Q: What does HSEsol give for the (100) surface of CaMg2Zn9 (C2/m) (12.7 Å film)?
A: The density of states within about 0.2 eV of the Fermi energy is 0.263 states/eV per atom.

Q: What does DFT (LDA) give for triclinic AuGaTe2 (P1, #1)?
A: The calculated maximum gap around the Fermi energy is 0.237 eV and the calculated occupied-unoccupied gap is 0.237 eV.

Task: estimate the hybrid DFT (HSE06) result for the tetragonal TiNbV (110) surface (P4/nmm, #129) (4.5 Å thin film).
Answer: work function 4.40 eV

Task: estimate the DFT (r2SCAN) result for Co substituting for Cr in MoCrC2 (P63/mmc) (25% Co).
Answer: density of states within about 0.4 eV of the Fermi energy 0.556 states/eV per atom

Q: What does r²SCAN+rVV10 give for the hexagonal YNi2Ge (10-10) surface (P6_3/mmc, #194) (10.5 Å thin film)?
A: The work function is 3.46 eV.

Task: estimate the HISS result for a Pb substitutional on W in cubic WAl12 (Im-3, #204) (sublattice concentration 1/4).
Answer: density of states within about 0.4 eV of the Fermi energy 0.236 states/eV per atom

Task: estimate the DFT (r2SCAN) result for orthorhombic Ru4Al3Ge3 (Cmmm, #65).
Answer: density of states within about 0.4 eV of the Fermi energy 0.541 states/eV per atom and mixing energy relative to Ru2Al3 and Ru2Ge3 in the I4/mmm structure -25.07 meV/atom

Task: estimate the DFT (r2SCAN) result for a Co substitutional on Cu in rhombohedral Sc4Rh2AuCu (R-3m, #166) (sublattice concentration 1/4).
Answer: ΔE_sub 0.21 eV

Task: estimate the optB88-vdW result for the monoclinic Nb2VC2 (001) surface (C2/m, #12) (11.0 Å thin film).
Answer: work function 3.33 eV

Task: estimate the PBEsol+DMFT result for tetragonal CaRuC (P4/nmm, #129).
Answer: largest long-lived d-shell local moment in the paramagnetic state 0.000 μB, largest instantaneous d-shell moment m_inst 1.484 μB and quasiparticle mass enhancement factor m*/m_b 1.046

Task: estimate the DFT (r2SCAN) result for a neutral Ru monovacancy in cubic Ta2CrRu (Fm-3m, #225) (periodic cell with 32 atoms).
Answer: average outward relaxation of the first-neighbor shell around the defect -0.073 Å and greatest distance moved by any host atom 0.073 Å

Q: What does rMS-RPBEl give for a free-standing 2D crystal of orthorhombic CuGeO3 (1-layer) (remark: not the ground state)?
A: The VBM depth below vacuum is 6.31 eV.

Q: What does r²SCAN+rVV10 give for an I substitutional on Te (next to 1 Nb and 2 W) in orthorhombic NbW2MoTe8 (Pmm2, #25) (sublattice concentration 1/16) (remark: doubtful: the average over energy may be far from the value at the Fermi level itself, and can even change the other way)?
A: The density of states within about 0.4 eV of the Fermi energy is 0.233 states/eV per atom.

Q: What does DFT-PBEsol give for a S substitutional on O (2-fold site) in monoclinic WInO4 (P2_1/c, #14) (sublattice concentration 1/16)?
A: The density of states within about 0.4 eV of the Fermi energy is 0.346 states/eV per atom.

Task: estimate the SevenNet-l3i5 (machine-learned potential) result for monoclinic Al8N4AsP3 (Cm, #8).
Answer: bulk modulus B 97 GPa

Task: estimate the hybrid DFT (HSE06) result for the (101) surface of CuAl2Se4 (I-42m) (9.5 Å film) (remark: doubtful: it includes the strain energy of another functional's geometry).
Answer: γ_surf 0.58 J/m2

Q: What does DFT (LDA) give for a B substitutional on C in tetragonal Cs2MnFeC6N6 (I4/mmm, #139) (sublattice concentration 1/12) (remark: doubtful: it includes the strain energy of another functional's geometry)?
A: The ΔE_sub is -0.22 eV.

Task: estimate the DFT-PBEsol result for hexagonal ordered Ta0.5Nb0.5N (P-62m, #189) (remark: without LO-TO splitting).
Answer: highest-frequency Γ mode without LO–TO splitting 620 cm-1

Task: estimate the BEEF-vdW result for a sheet of As2O3 (C2) (4 layers).
Answer: electron band mass 1.59 m0

Task: estimate the r²SCAN+SOC result for the (010) surface of Y2PtSi (Amm2) (4.0 Å film).
Answer: electron affinity (EA) 2.03 eV

Task: estimate the optB88-vdW result for 4Hb-TaSe2.
Answer: density of states within about 0.4 eV of the Fermi energy 0.554 states/eV per atom

Q: What does DFT-PBEsol give for a (001) slab of Rh (with a thickness of about 9 Å)?
A: The work function is 5.20 eV.

Q: What does DFT (r2SCAN) give for a neutral Mo monovacancy (site 1 of 3) in monoclinic ordered W0.5Mo1.5C (P2, #3) (periodic cell with 24 atoms)?
A: The density of states within about 0.4 eV of the Fermi energy is 0.496 states/eV per atom.

Q: What does HISS+SOC give for the tetragonal Sr2Ca2SbBiO (100) surface (I4mm, #107) (9.5 Å thin film)?
A: The calculated E_g^dir is 0.290 eV.

Q: What does DFT-PBEsol give for a (100) slab of Mg2LaSnGe (~9 Å thick, outermost Mg replaced by Cd) (remark: doubtful)?
A: The density of states within about 0.2 eV of the Fermi energy is 0.477 states/eV per atom.

Task: estimate the r²SCAN+SOC result for the tetragonal Zr2NbPd (110) surface (P4/mmm, #123) (4.7 Å thin film).
Answer: work function 3.77 eV

Task: estimate the r²SCAN+D3(BJ) result for a sheet of Ta2MoS5Se (Cm) (2 layers).
Answer: average nearest-neighbor distance 2.443 Å, distance between the outermost atomic planes 9.411 Å and mean layer spacing 6.149 Å

Task: estimate the DFT (r2SCAN) result for a Cr substitutional on Mo (site 1 of 3) in trigonal Ta2Mo3C2N3 (P3m1, #156) (sublattice concentration 1/12).
Answer: a-axis lattice constant 2.914 Å, cell length c 14.17 Å, avg. dopant–NN distance (6 neighbors) 2.145 Å and relative change in volume per atom -0.876 %

Q: What does DFT-PBEsol give for a neutral U monovacancy in tetragonal UBiTe (P4/nmm, #129) (periodic cell with 24 atoms)?
A: The density of states within about 0.4 eV of the Fermi energy is 2.047 states/eV per atom, the degree of spin polarisation around E_F is 85.05 %, the total spin moment m_s of the cell is 16.89 μB and the largest local magnetic moment (spin contribution) is 2.272 μB.

Task: estimate the DFT (r2SCAN) result for a Ga substitutional on Cd (site 4 of 7) in trigonal ordered Cd0.875Hg0.125Se0.875Te0.125 (P3m1, #156) (Ga doping level: 4.76%).
Answer: a-axis lattice constant 4.389 Å, cell length c 28.45 Å, avg. dopant–NN distance (4 neighbors) 2.488 Å and relative change in volume per atom -0.163 %

Task: estimate the hybrid DFT (HSE06) result for an As substitutional on Te (site 1 of 3) in tetragonal ordered Hg0.2Zn0.8Te (I-4m2, #119) (sublattice concentration 1/25) (remark: doubtful: a missing or small moment may come from starting with too little spin, or none).
Answer: calculated maximum gap around the Fermi energy 1.494 eV and calculated occupied-unoccupied gap 0.000 eV

Q: What does DFT (r2SCAN) give for the tetragonal TiNb2Ga4 (101) surface (I4/mmm, #139) (4.2 Å thin film)?
A: The work function is 4.52 eV.